r2SCAN+rVV10 predicts that monoclinic Sc₆BiSb₂Te₃ (No. 12) has a minimum scandium–antimony bond distance d_min of 2.88 Å, a minimum scandium–bismuth bond distance d_min of 2.94 Å and a minimum scandium–tellurium bond distance d_min of 2.94 Å.
r2SCAN with spin–orbit coupling gives orthorhombic trilithium heptaphosphide (No. 19) a spin splitting ΔEVB of 0.00 meV and an energy separation of the spin-split conduction bands of 4 meV.